When Re interstitial in a-Ru46W28N26 (relaxation started from the biggest holes in the network, averaged over sites) is calculated with DFT (r2SCAN) (remark: a learned potential made the glass), the Bader partial charge of rhenium at the transition state of the lowest-activation-energy hop is 0.74 e, the Bader atomic volume of Re at the saddle point of the lowest-barrier jump is 15.2 Å3, the atomic magnetic moment of Re at the saddle of the minimum-barrier hop is 0 μB and the first-neighbor distance of Re at the saddle of the hop with the lowest activation energy is 2.00 angstrom.
When the aqueous cleavage of the Si-O bond of Si(OSiH3)F2-OSiH3 (a cluster model of SiO2) by HF2⁻ (6 further explicit waters, etchant at 1 mol/L, associative path) is calculated with PBE0-D3(BJ)/SMD//B3LYP-D4 (remark: this method missed its lab check), the relative Gibbs energy of the pre-reactive complex (25 °C, separated reactants as zero) is 32.6 kJ mol⁻¹, the activation free energy from the separated reactants to the first transition state (Si–F bond formation) at 25 °C is 36.0 kJ mol⁻¹, the ΔG of the first intermediate (adduct) vs. separated reactants at 25 °C is 8.1 kJ mol⁻¹, the ΔG(TS2, Si–F formation + H transfer) vs. separated reactants at 25 °C is 41.9 kJ mol⁻¹, the second-intermediate free energy referenced to the free reactants (adduct, 25 °C) is 13.1 kJ mol⁻¹ and the Gibbs energy of the third reaction intermediate (adduct) minus the summed Gibbs energies of the individual reactants at 25 °C is 8.8 kJ mol⁻¹.
We ran HSE06-D3(BJ)//r²SCAN+rVV10 on the etch step (*NH)2(*O)Si(OH) + H2O(g) → (*NH)2Si(OH)2 + *OH (H2O breaking the Si-O back bond) on amorphous Si2N2O with NH2, OH and NH surface densities of 1.7, 3.4 and 3.4 nm⁻², respectively (site: Si, initial bonds: O 1.62 Å, O 1.66 Å, N 1.70 Å, N 1.73 Å, bond broken: 1.66 Å, cell area: 1.18 nm²) (remark: its edge-sharing tetrahedra may be unusually reactive; one patch of a glass that a learned potential made; one site of one small amorphous model; the surface is metastable, as it has a lower form) and found that its computed Eg of the thin slab with adsorbed products, surface states included is 5.21 eV.
We ran DFT (LDA) on an α-PbO2-type TiO2 supercell of 16 formula units with 1 Ti replaced by La and another 1 by Sb (most stable of the configurations tested, unstressed) (remark: the same calculation in r2SCAN+rVV10 missed its lab check; the rutile cell is partly reconstructed; the rutile cell can't hold a distortion that may lower it; the α-PbO2-type cell is partly reconstructed; these methods wrongly put other TiO2 phases below rutile; the α-PbO2-type cell's phonons weren't tested) and found that its E − E_rutile is -62.9 meV per formula unit.
We ran HISS on an O vacancy near the interface of HfO2 on Ga-terminated GaAs(001) (0.1 Å into the GaAs from interface 1, the upper cation-terminated (001) face of GaAs against HfO2, total charge 0, reaction: the O vacancy + H2 → 2 H on its cations) (remark: one path at one site in one model; the products have a lower arrangement; not checked against measurements) and found that its reverse energy barrier is 1.40 eV and its energy of reaction (final minus initial state) is 0.26 eV.
When the reaction of RuCl4 with H2O2 to form Ru(OOH)Cl3 and HCl in the gas phase is calculated with ωB97M-V//ωB97X-D3(BJ) (remark: this method missed its lab check on transition metals' reaction enthalpies; a ground state's spin is unsure), the enthalpy change from reactants to products at 298 K is -6.0 kJ mol⁻¹, the Gibbs free energy change for the reaction at 100 °C and 1 bar is -4.4 kJ mol⁻¹, the Gibbs free energy change for the reaction at 200 °C and 1 bar is -4.2 kJ mol⁻¹, the Gibbs free energy change for the reaction at 300 °C and 1 bar is -4.2 kJ mol⁻¹ and the Gibbs free energy change for the reaction at 400 °C and 1 bar is -4.4 kJ mol⁻¹.
We ran DFT (r2SCAN) on cleavage on the (110) plane of TaN (tantalum nitride) (Fm-3m) (interlayer spacing 1.55 Å at the cut, mixed Ta/N termination on both faces) (remark: in r2SCAN the structure is unstable, or nearly so, even before it's strained; r2SCAN probably overstates the clean faces' magnetism) and found that its cohesive stress at a rigid separation of 1.05 Å is 22.5 GPa, its cohesive stress at a rigid separation of 1.4 Å is 12.5 GPa, its cohesive stress at a rigid separation of 1.9 Å is 7.35 GPa, its cohesive stress at a rigid separation of 2.6 Å is 4.52 GPa and its cohesive stress at a rigid separation of 3.6 Å is 1.17 GPa.
We ran transition-state theory with Eckart tunneling on ωB97M-V//ωB97X-D3(BJ) on the gas-phase ligand-exchange reaction SiH(OCH3)3 + SiH4 → SiH2(OCH3)2 + SiH3OCH3 (remark: not checked against measurements; part of the path wasn't followed, so the barrier may be higher) and found that its log10(k∞/k_coll) at 100 °C is -20.3, its log10(k∞/k_coll) at 200 °C is -17.1, its log10(k∞/k_coll) at 300 °C is -14.9 and its log10(k∞/k_coll) at 400 °C is -13.4.
We ran ωB97M-V//r²SCAN+rVV10 on the etch reaction CdF2(s) + 2 HCl(g) → CdCl2(g) + 2 HF(g) of CdF2 (bulk) (Fm-3m) (remark: only r2SCAN+rVV10 has a lab check's verdict) and found that its ΔE_rxn per atom removed (overall reaction) is 1.47 eV.
We ran r²SCAN+rVV10 on the band of the rock of CH3 bonded to N (mixed with the antisymmetric N-C stretch of CH3 bonded to N; the 3rd highest in wavenumber of 4 such; one mode per cell) at the reacting site after the step SiMe3(NMe2) → SiMe3* + NMe2* on bare hexagonal La2O3(0001) (1.2 nm² cell) (remark: the product may have lower forms) and found that its participation of the named motion in the band is 65 %.
We ran r²SCAN+rVV10 on the band of the Al-O stretch of OH bonded to two Al (3 modes per cell) at the reacting site after the step O-SiMe3* + Al2Me6 → O-Al2Me5* + SiMe4 (earlier: SiMe3(NMe2) binds at O-H and loses NMe2 as HNMe2) on α-Al2O3(0001) (hydroxylated, bridging OH: 15.3 nm⁻²) (1.4 nm² surface cell) (remark: the product may have lower forms; less sure, as it couples to atoms that were held) and found that its participation of the named motion in the band is 41 %.
We ran RPBE-D3//r²SCAN+rVV10 on acetic acid adsorbed on bare diamond(100), with symmetric dimers (2×1) (coverage 0.99 per nm², reacted: split into C2H3O2 (on C) and H (on C), 1 O-H bond opened) (remark: the same calculation in r2SCAN+rVV10 missed its lab check; other products may be lower) and found that its energy change on reactive adsorption of the gas-phase molecule (negative if exothermic) is -3.96 eV.
We ran DD-r²SCAN on a Cr dopant on a Ga site in zincblende gallium phosphide (F-43m) (ground-state structure at each charge state q) (remark: not checked against measurements) and found that its lowest principal elastic dipole moment at charge 0 (positive sign: defect expands the lattice) is -2.1 eV, its second-largest principal component of the elastic dipole tensor for charge state 0 (positive if the defect expands the lattice) is -1.7 eV and its largest eigenvalue of the defect force-dipole tensor at charge 0 (positive when the defect expands the lattice) is 4.9 eV.
We ran ωB97M-V/C-PCM//B3LYP-D4 on the aqueous cleavage of the Ge-Si bond of Ge(SiH3)(OH)2-SiH3 (a cluster model of SiGe) by HF (2 further explicit waters, etchant at 1 mol/L, direct path with no adduct) (remark: this method missed its lab check; the change with temperature is unreliable; ωB97M-V's barriers for Ge and SiGe are far above those from measured etch rates) and found that its base-10 logarithm of the per-bond Eyring rate in s⁻¹ at 80 °C and an etchant concentration of 1 mol L⁻¹ is -13.9.
When a Ga atom (bonded to 4 O at 1.81 to 1.93 Å) in a-GaZnO (Ga:Zn = 1:1) (quenched, defect-free, sample ID 7) is calculated with DFT (r2SCAN) (remark: such values missed their lab check; a learned potential made the glass), the ⁷¹Ga quadrupolar coupling constant C_Q is 17.3 MHz and the EFG tensor asymmetry is 0.30.
We ran transition-state theory on RPBE with PBEsol's prefactor on a single P adatom on the W(211) surface (remark: the same calculation in r2SCAN+rVV10 missed its lab check on barriers) and found that its hop frequency per pathway in the easiest direction at 25 °C is 910 s⁻¹, its hop frequency per pathway in the easiest direction at 100 °C is 86000 s⁻¹, its hop frequency per pathway in the easiest direction at 250 °C is 1.6e+07 s⁻¹ and its hop frequency per pathway in the easiest direction at 400 °C is 2.8e+08 s⁻¹.
When the aqueous cleavage of the Si-N bond of SiF3-NHSiF3 (a cluster model of silicon nitride) by H3PO4 (3 further explicit waters, etchant at 1 mol/L, associative path) is calculated with PBE0-D3(BJ)/SMD//B3LYP-D4 (remark: this method missed its lab check; the change with temperature is unreliable; ωB97M-V's Si-N barriers are far below those from measured etch rates), the base-10 logarithm of the per-bond Eyring rate in s⁻¹ at 80 °C and an etchant concentration of 1 mol L⁻¹ is 6.0 and the base-10 logarithm of the per-bond Eyring rate in s⁻¹ at 160 °C and an etchant concentration of 1 mol L⁻¹ is 5.9.
When the reaction P-O + H2S → P-SH + H-O of one molecule with one P-O bond in glassy phosphosilicate network of composition Si32P4O74 with 0.125 P atoms per Si (one selected 1.59 Å bond with a low TS and a low product, the attacked P bonded to 4 O, the leaving O bonded to 1 P and 1 Si at 136° to the bond) is calculated with r²SCAN+rVV10 (remark: the glass is a bond-switching model; other bonds change too; the highest of 2 saddles; rough, as the saddle's unstable mode wasn't resolved; a higher saddle may lie on the way), the zero-point energy correction to the transition-state energy relative to the free gas and the empty glass is 0.12 eV.
When an O atom (bonded to 2 Ga and 1 Zn at 1.82 to 1.98 Å) (the lower in coupling of 2 such) in non-crystalline In–Ga–Zn oxide with [In]:[Ga]:[Zn] = 1:4:1 (quenched, defect-free, sample ID 3) is calculated with DFT (r2SCAN) (remark: such values missed their lab check; a learned potential made the glass), the ¹⁷O quadrupole coupling C_Q (eQV_zz/h) is 5.39 MHz and the EFG tensor asymmetry is 0.66.
When the reaction BH3* + F* → BH2* + HF* on Ru(0001) precovered with 11.8 F per nm² (supercell area of 1.02 nm²) is calculated with rev-vdW-DF2 (remark: this method missed its lab check on clean surfaces' barriers; an adsorbed state may be short-lived; only an estimate, as no saddle converged), the Ea of the reverse step, with the products adsorbed apart as the reference is 2.42 eV.
We ran PBEsol on HSE06 geometries on a complex of an Y dopant on a Hf site and a H interstitial in HfSiO4 (hafnium silicate) (I41/amd) (charge -1, spin 1/2, about C1 symmetry, nucleus: O with 1 Si at 1.63 Å, 1 Hf at 2.09 Å and 1 Y at 2.41 Å, 1.9 Å from the atom with the most spin) (remark: this charge is never the stable one) and found that its isotropic ¹⁷O HFCC is -51.8 MHz, its anisotropic part b of the ¹⁷O hyperfine interaction (A∥ = a_iso + 2b) is -23.2 MHz, its ¹⁷O quadrupolar coupling constant CQ is -2.84 MHz and its N↑ − N↓ in the atom's Voronoi cell is 0.139 electrons.
We ran ωB97M-V/SMD//B3LYP-D4 with no outer waters on [As(C3H2O4)(OH)2]⁻ in aqueous solution (seesaw, singlet, ligand bound by 2 carboxyl O; ligand, in any protonation state: malonate) and found that its intrinsic atomic orbital (IAO) charge of the As atom is 1.38 e, its IAO charge of malonate is -1.47 e, its average OH ligand charge (IAO) is -0.45 e and its IAO partial charge of the most positively charged hydrogen atom is 0.406 e.
We ran r²SCAN on HSE06 geometries on a complex of a Sr dopant on a Hf site and an O monovacancy in o-hafnia (Pca21) (charge +1, spin 1/2, on the O site with 3 Hf at a mean 2.10 Å, about C1 symmetry, nucleus: Hf with 7 O at 2.09 to 2.24 Å, 3.79 Å from the atom with the most spin) (remark: this charge is never the stable one; the electron may be partly the host's own) and found that its N↑ − N↓ in the atom's Voronoi cell is -0.001 electrons.
When a surface Ga atom (bonded to H and 3 O; level with the adsorbate-free surface's top heavy atom) beside reacted SiH(NMe2)3 (split into C4H12N2Si (on Ga and O), H (on Ga) and C2H6N (on Ga)) on bare β-Ga2O3(010) (coverage 0.73 per nm²) is calculated with HSE06 ΔSCF on r²SCAN+rVV10 geometries (remark: its lab check passed, but had no case like this; the surface is metastable, as it has a lower form; its calibration, in a metal, may not carry over; other products may be lower), the binding energy Eb of the gallium 2p3/2 level with respect to the vacuum level of the surface without adsorbates (calibrated to one measured line) is 1122.17 eV.
When an In atom (bonded to 5 O at 2.08 to 2.27 Å) in non-crystalline In–Ga–Zn oxide with [In]:[Ga]:[Zn] = 1:1:4 (quenched, defect-free, sample ID 6) is calculated with DFT (r2SCAN) (remark: such values missed their lab check, which had only other elements; a learned potential made the glass), the quadrupole coupling constant C_Q of ¹¹⁵In is -174 MHz and the EFG tensor asymmetry is 0.26.
We ran PBEsol on rescaled r²SCAN geometries on Cl trapped at a vacancy of Ti in Ti2N (dititanium nitride) (P42/mnm) (5 Ti and 4 N around the Cl atom, energy to form the vacancy counted, Cl2 gas as the Cl source, removed Ti placed in a pure Ti reservoir) (remark: not checked against measurements) and found that its solution energy without ZPE correction is 2.94 eV and its ZPE-corrected solution energy (ZPE from r2SCAN) is 2.98 eV.
We ran hybrid DFT (HSE06) on a complex of a P dopant on a Si site and an Y dopant on a Zr site in ZrSiO4 (zirconium silicate) (I41/amd) (charge +1, spin 1/2, about Cs symmetry, nucleus: Zr with 8 O at 2.06 to 2.28 Å, 2.28 Å from the atom with the most spin) (remark: the isotropic part is numerically unsure by about 3 MHz; the isotropic part lacks core polarization) and found that its ⁹¹Zr isotropic hyperfine coupling constant is 6.76 MHz.
We ran DFT (r2SCAN) on cleavage through a sheet of Ru on Rh sites in the (111) plane of Rh (rhodium metal) (Fm-3m) (Γ_Ru = 4.0 nm⁻² (1 per 4 primitive 2D cells), cell charge q = 0, cleaved between atomic planes spaced by 2.19 Å) (remark: may be of another magnetic state; r2SCAN probably overstates the clean faces' magnetism) and found that its rigid-body separation energy E_sep at a crack opening of 0.25 Å is 0.466 J/m^2, its rigid-body separation energy E_sep at a crack opening of 0.45 Å is 1.151 J/m^2, its rigid-body separation energy E_sep at a crack opening of 0.65 Å is 1.857 J/m^2, its rigid-body separation energy E_sep at a crack opening of 0.9 Å is 2.630 J/m^2, its rigid-body separation energy E_sep at a crack opening of 1.4 Å is 3.703 J/m^2 and its rigid-body separation energy E_sep at a crack opening of 2.2 Å is 4.458 J/m^2.
We ran r²SCAN+rVV10 on one Xe atom in amorphous GeS2 (at one cell's lowest site, centred 3.11 Å from the nearest atom of the undisturbed glass, closest contact Xe to Ge 3.43 Å, at rest) (remark: a learned potential made the glass) and found that its xenon partial charge from Bader analysis is 0.03 e, its maximum host-atom displacement is 0.36 angstrom and its glass strain energy is 0.11 eV.
When Ge–Ge scission by F⁻ in aqueous media (germanium modeled as the Ge(GeH3)(OH)2–GeH3 cluster) (6 extra explicit H2O, [etchant] = 1 M, associative pathway) is calculated with ωB97M-V/SMD//B3LYP-D4 (remark: this method missed its lab check; ωB97M-V's barriers for Ge and SiGe are far above those from measured etch rates), the in vacuo electronic energy contribution to the free energy of activation at 25 °C is -15.3 kJ mol⁻¹, the ΔΔG‡_solv (continuum model, 25 °C) is 74.1 kJ mol⁻¹, the ZPE part of the Gibbs barrier (25 °C) is -8.8 kJ mol⁻¹, the ΔH_therm contribution to ΔG‡(25 °C) is 0.0 kJ mol⁻¹ and the −TΔ‡S (25 °C) is 55.6 kJ mol⁻¹.
When a complex of a Si-on-C antisite defect and a F interstitial in 4H-silicon carbide (hexagonal C site, spin moment 0 μB in charge state +1 and 1 μB in charge state 0, metastable in charge state +1) is calculated with DD-r²SCAN (remark: one charge is never the lowest (negative U)), the (+1/0) charge transition level above the VBM is 1.97 eV and the (+1/0) charge transition level below the CBM is 1.53 eV.
We ran harmonic transition-state theory on r²SCAN+rVV10//rev-vdW-DF2 on IrCl(CO)3* ⟶ IrCl(CO)2* + CO* on Al/Ir-terminated IrAl(110) with a CH3CH(CH2)CH3 areal density of 2.0 per nm² (supercell area of 1.02 nm²) (remark: the same calculation in rev-vdW-DF2 missed its lab check on clean surfaces' barriers; a bond is so stretched that an adsorbate may be little more than its pieces; an adsorbed state may be short-lived; it may split as it lands; may be too fast, as any rise to the separated fragments isn't counted; further bonds break past the saddle) and found that its base-10 logarithm of the forward reaction rate constant in s⁻¹ at 200 °C is 7.5, its base-10 logarithm of the forward reaction rate constant in s⁻¹ at 300 °C is 8.5 and its base-10 logarithm of the forward reaction rate constant in s⁻¹ at 400 °C is 9.2.